Computed values

the aqueous cleavage of the In-Sb bond of In(OH)2(H2O)-SbH2 (a cluster model of InSb) by water, 3 further explicit waters, in pure water, hydrolysis by ωB97M-V/SMD//B3LYP-D4 (remark: this method missed its lab check; includes the metal's uptake of water; the metal may hold too few waters) => electronic energy of the first transition state relative to the separated reactants (2 In-O bonds form and In-Sb breaks) 50.7 kJ/mol, electronic energy of the intermediate relative to the separated reactants (with the bond broken and no new group other than water on the metal) 35.9 kJ/mol, Eel(TS2, H transfer) − Eel(separated reactants) 73.4 kJ mol⁻¹, ΔE_elec of the product complex vs. separated reactants 7.3 kJ mol⁻¹